Calculated properties

According to rev-vdW-DF2, the band of the C-C stretch of CH2 bonded to C and Si (mixed with the C-C stretch of CH3 bonded to C; rock of CH3 bonded to C; one mode per cell) at the reacting site before the step O-H* + O-Si(nPr)Cl2* → (O)2Si(nPr)Cl* + HCl (earlier: Si(nPr)Cl3 binds at O-H and loses Cl as HCl) on amorphous SiO2 with 4.1 OH per nm² (1.5 nm² cell) (remark: not checked against measurements; one small patch, and a learned potential made the glass) has an absolute IR intensity A per cell (E-field perpendicular to the surface) of 0.1 km/mol.

At the r2SCAN+rVV10 level, the reaction O-Si(OEt)3* + H2O → O-Si(OH)(OEt)2* + EtOH (co-reactant's ligand exchange; following O-H* + Si(OEt)4 → O-Si(OEt)3* + EtOH; the grafted Si is bonded to one O of the surface) on hydroxylated α-Al2O3(0001) with 15.3 bridging OH per nm² (1.37 nm² supercell) shows a top of the slab's occupied states referenced to vacuum before the step of -5.30 eV, a pre-reaction slab LUMO (vs. vacuum) of -0.42 eV and a change in outward dipole moment per cell from the initial surface to the transition state of -0.41 e Å.

At the r2SCAN+rVV10 level, a Pca2_1-phase Hf0.5Zr0.5O2(001) slab between two HfN(001) contacts held at the same potential (8 cation planes thick, ordered alloy, rock-salt HfN strained to fit the film, abrupt single-domain model, polarization counted from cubic fluorite, at the interface that the polarization points toward) (remark: not checked against measurements; the film became distorted at an interface) shows a Hf(film)–N(electrode) contacts per unit interface area of 3.8 per nm², a length of the shortest contact between hafnium in the film and nitrogen in the electrode of 2.39 Å, an average Hf(film)–N(electrode) contact distance of 2.42 Å, a Zr(film)–Hf(electrode) contacts per unit interface area of 15.1 per nm², a length of the shortest contact between zirconium in the film and hafnium in the electrode of 3.18 Å and an average Zr(film)–Hf(electrode) contact distance of 3.52 Å.

At the PBEsol ΔSCF on HSE06 geometries level, an O atom (bonded to 2 Si at 1.61 to 1.65 Å with an angle of 142°; 2.7 Å from the defect's centre; 1.0 Å into the amorphous SiO2 from the interface) at an O vacancy with added N (charge 0; spin moment 1 μB; 1.8 Å into the amorphous SiO2 from the interface) in a stack of SiO2 on InGaZnO4 (both amorphous, model 2) (remark: atoms' shifts narrowly missed their lab check; one small model of the interface; includes this model's interface dipole) shows an initial-state term of the O 1s XPS chemical shift, measured from the mean peak position within the amorphous InGaZnO4 layer of the model without the defect of -0.11 eV and a screening contribution to the O 1s binding-energy shift with respect to the average inside the a-InGaZnO4 without the defect of 1.32 eV.

At the LAK ΔSCF on r2SCAN geometries level, an N atom (bonded to 5 Ti at 2.04 to 2.08 Å; 2.2 Å from the defect's centre; 4.2 Å into the electrode from the electrode's other outer plane) at a Ti vacancy (4.2 Å into the electrode from the electrode's outer plane) in a stack of TiN(001)/HfO2(010)/TiN(001) heterostructure with HfO2 in the monoclinic phase (remark: atoms' shifts narrowly missed their lab check; one small model of the interface; the stack has a lower, rebuilt form) shows a change in the same atom's N 1s binding energy on introducing the defect of -0.59 eV.

According to HSE06 (partly with r2SCAN force constants) + T-matrix and Boltzmann transport, strontium at a substitutional site in silicon (charge state +1, 1 unpaired electron, off-center Sr, free-carrier scattering neglected) (remark: the same calculation in r2SCAN missed its lab check on dopants that give free carriers; leaves out scattering by the defect's spin or reorientation; rough, as its spin state depends on the k-points; rough, as an atom is too loosely held to be harmonic) has a critical defect density n_c for a 10% loss of lattice thermal conductivity (LTC) at 300 K of 1.3e+18 per cm³ and a critical defect density n_c for a 50% loss of lattice thermal conductivity (LTC) at 300 K of 2.4e+19 per cm³.

According to r2SCAN molecular dynamics, one impact of a neutral 15 eV Ar atom on bare TiN(100) (incident along the normal, on a line that passes 1.08 Å from N at the top and 1.12 Å from Ti 0.2 Å below the top, slab at 0 K, depths below the host's highest atom, negative above it) (remark: one trajectory, not a mean) has a potential energy change at 61.5 fs of 9.94 eV, a potential energy change at 81.2 fs of 8.22 eV, a potential energy change at 98 fs of 5.61 eV, a potential energy change at 112 fs of 4.72 eV, a potential energy change at 126.1 fs of 4.66 eV and a potential energy change at 140.1 fs of 4.61 eV.

At the HSE06 on r2SCAN geometries level, an O atom (bonded to 3 In and 1 Zn; 3.80 Å from the defect) at an O vacancy with one H 3.7 Å away (charge +1; as H on metal; the missing O was bonded to 3 In and 1 Zn; the metals nearest to the vacant site are Zn at 1.6 Å, In at 2.1 Å, In at 2.6 Å, Zn at 3.0 Å and In at 3.0 Å) in a-In–Ga–Zn–O with cation ratio In:Ga:Zn = 5:1:3 (remark: such values missed their lab check; a learned potential made the glass) shows a ¹⁷O QCC (C_Q) of 2.75 MHz.

According to HSE06 on r2SCAN geometries, a Ga atom (bonded to 4 O; 2.50 Å from the defect) at an O vacancy (charge +2; the missing O was bonded to 3 Ga; nearest metals Ga at 1.8 Å, Ga at 2.5 Å, Ga at 2.5 Å, Ga at 2.5 Å and Ga at 3.1 Å) in Ga2O3 in the amorphous phase (remark: such values missed their lab check; a learned potential made the glass; includes a lasting rearrangement of the glass) has a quadrupole interaction constant C_Q of the ⁷¹Ga nucleus of -13.8 MHz.

At the RPBE//r2SCAN+rVV10 level, HF-adsorbed fluorinated m-HfO2(-111) (rearranged, with surface F, 6.1 HF/nm²) (1.31 nm² surface cell) (remark: a rebuilt layer, which a real surface needn't reach) shows a vacuum-level shift ΔE_vac from the unmodified surface, with the slab-interior potential as reference of -1.45 eV.

According to harmonic transition-state theory on rev-vdW-DF2, the reaction of adsorbed HF with adsorbed O to form adsorbed OH and adsorbed F on iridium (100) (remark: this method missed its lab check on barriers; no saddle was found on the path) has a log10 of the forward rate coefficient in s⁻¹ per surface site at 200 °C, for unit coverages of the reactants of 12.0, a log10 of the forward rate coefficient in s⁻¹ per surface site at 300 °C, for unit coverages of the reactants of 12.0 and a log10 of the forward rate coefficient in s⁻¹ per surface site at 400 °C, for unit coverages of the reactants of 11.9.

At the PBEsol level, the 8-formula-unit perovskite BaZrO3 cell containing 1 Y in place of Zr and 1 H on interstitial sites (most stable configuration found, fully relaxed, P1 symmetry, pseudocubic a ≤ b ≤ c) (remark: not checked against measurements; includes local shifts around the defects) shows an average a-axis polar displacement of zirconium atoms of 0.015 Å, an average polar shift of Zr in the b direction of 0.011 Å and a mean Zr polar displacement along the c axis of 0.000 Å.

At the r2SCAN+rVV10 with PBEsol's Born charges and ε∞ level, rutile-phase TiO2 doped substitutionally with 1 Pb in place of Ti and interstitially with 2 H per 16 formula units (lowest-energy configuration found, relaxed to zero stress, space group P1, ideal rutile axes with a ≤ b, single domain at 0 K and constant strain) (remark: this method missed its lab check; the rutile cell can't hold a distortion that may lower it; undoped rutile TiO2 comes out much too soft) shows a dielectric constant along c between fields of ±1 MV/cm of 158, a field-induced polarisation along c at 1 MV/cm, stiffer sense of 12.52 μC/cm2, a W_st at 1 MV/cm (along c, stiffer sense) of 5.92 J/cm³, a field-induced polarization at 1 MV/cm along c (softer field polarity) of 15.32 μC/cm2 and a stored energy density W at E = 1 MV/cm (E ∥ c, softer sense) of 7.71 J/cm³.

According to dielectric-dependent r2SCAN hybrid on r2SCAN geometries, Ti on Ga's site at the Ga core of the 90° Shockley partial in GaAs (space group F-43m) (Burgers vector 1/6⟨112⟩, line along ⟨110⟩, glide plane (111), core structure: glide set, with the double-period reconstruction, one defect per 16.0 Å of line) (remark: the same calculation in r2SCAN missed its lab check in Si) has an E_b to the dislocation (q = 0, E_b > 0 attractive) of 0.49 eV.

According to HSE06 (partly with r2SCAN force constants) + T-matrix and Boltzmann transport, manganese substituting for silicon in 4H-silicon carbide (4H structure, k site of the Si sublattice, defect charge -1, 4 unpaired spins, 1E20 defects/cm3, scattering by free electrons and holes omitted, mean over crystal directions) (remark: the same calculation in r2SCAN missed its lab check on dopants that give free carriers; leaves out scattering by the defect's spin or reorientation; rough, as its electronic state depends on the k-points) has a lattice thermal conductivity at 300 K with defect scattering from the mass difference only of 311 W/m·K.

According to TASK on r2SCAN geometries, rutile GeO2 (P42/mnm) with F on 2.08% of the O sites (1.5×10²¹ cm⁻³) (periodic array of neutral dopants, at the undoped r2SCAN lattice, no spin-orbit coupling) (remark: not checked against measurements) has a Fermi-surface band velocity as a fraction of the undoped band's, corrected for folding by the dopant superlattice of 0.99, a spectral weight of the unfolded band at the Fermi surface of 97 %, a proportion of the band's wavefunction weight on F sites at E = E_F of 1.0 % and a replaced-atom character of the undoped band at the Fermi surface of 0.9 %.

According to RPBE, an individual W adatom on Rh(111) in the presence of 0.25 ML of coadsorbed N (remark: the same calculation in r2SCAN+rVV10 missed its lab check on metal adatoms; the added element's arrangement is assumed) has an atomic adsorption energy with respect to the isolated atom (negative means binding) of -7.236 eV.

At the r²SCAN level, B on Ga's site next to Li on Ga's site in wurtzite GaN (space group P63mc) (net spin 1 μB at charge -1 and 0 μB at charge -2) (remark: such values missed their lab check) shows an effective vibrational quantum ħΩ at charge -1 along the generalized coordinate Q between charge states -1 and -2 of 39 meV, an energy released on relaxing charge state -2 from the equilibrium geometry of charge state -1 to its own of 0.71 eV, a S_HR in charge state -2, from the geometry of charge state -1 of 13, an effective vibrational quantum ħΩ at charge -2 along the generalized coordinate Q between charge states -1 and -2 of 49 meV and a full width at half maximum of the emission band at 0 K for electron capture at charge -1 of 0.48 eV.

According to G0W0@ωB97X-D3(BJ)//ωB97X-D3(BJ), gaseous YCl3(OMe2) (name: trichloro(dimethyl ether)yttrium) (remark: not checked against measurements) has a negative of the energy of occupied level 7 relative to vacuum, counted from the highest, degenerate levels grouped of 15.4 eV, a negative of the energy of occupied level 8 relative to vacuum, counted from the highest, degenerate levels grouped of 15.9 eV, a negative of the energy of occupied level 9 relative to vacuum, counted from the highest, degenerate levels grouped of 18.1 eV, a negative of the energy of occupied level 10 relative to vacuum, counted from the highest, degenerate levels grouped of 18.3 eV, a negative of the energy of occupied level 11 relative to vacuum, counted from the highest, degenerate levels grouped of 23.1 eV and a negative of the energy of occupied level 12 relative to vacuum, counted from the highest, degenerate levels grouped of 23.5 eV.

According to HSE06, Mo-on-Al substitutional defect near the amorphous Al2O3/amorphous InGaZnO4 heterointerface (z = 0.6 Å into a-Al2O3 (z = 0 at interface 2), bonding neighbors: 4 O) (remark: one site in one model) has a M_tot (spin) for charge state +1 of 2 Bohr magnetons, a nearest-neighbor distance of the Mo atom, to O, charge state +1 of 1.837 Å, an IAO atomic charge of Mo for the defect in charge state +1 of 1.59 e and a largest local magnetic moment by Hirshfeld analysis, on Mo, charge state +1 of 1.54 Bohr magnetons.

At the RPBE-D3//r2SCAN+rVV10 level, Mo(CO)6/freestanding 1L-MoS2 with V_S in the top S plane at a concentration of 1 per 16 sites of that plane (non-dissociative adsorption, θ = 0.72 nm⁻²) (remark: not checked against measurements; at best metastable, as a reacted form is lower in r2SCAN+rVV10) shows a ΔE_ads (negative means binding) of -0.50 eV.

According to r2SCAN on HSE06 geometries, the aluminum-hydrogen pair (Al_Zr–H_i) in HZO (space group Pc, monoclinic) (polar orthorhombic phase, Hf and Zr in alternate (001) planes, charge -1, spin 1/2, about C1 symmetry, nucleus: Al with 6 O at 1.88 to 2.04 Å, part of the defect, 3.91 Å from the atom with the most spin) (remark: this charge is never the stable one) has a ²⁷Al nuclear quadrupole coupling constant (NQCC) of 3.04 MHz and a spin density integrated over the atom's Voronoi cell of 0.000 electrons.

According to LC-ωPBE-D3(BJ)/SMD//B3LYP-D4, H2SO5-induced Ge–Ge bond oxidation in a GeH(OH)2-GeH3 cluster modeling elemental Ge under aqueous conditions (multi-step oxidation pathway, 3 extra explicit waters, 1 mol L⁻¹ pre-associated etchant) (remark: this method missed its lab check; B3LYP-D4 and ωB97M-V disagree, so the saddle may be misplaced; ωB97M-V's barriers for Ge and SiGe are far above those from measured etch rates) has an activation free energy at 25 °C (largest rise from the reactants or any earlier minimum) of 121.2 kJ mol⁻¹ and a log10 of the pseudo-first-order Eyring rate constant per bond in s⁻¹ at 25 °C and 1 mol/L preassociated etchant of -8.4.

At the B2GP-PLYP-D3(BJ)//ωB97X-D3(BJ) level, the gas-phase dissociation CoFCl(tmeda) → CoCl(tmeda) + F (tmeda: tetramethylethylenediamine) (remark: not checked against measurements) shows a BDE at 0 K of 4.89 eV.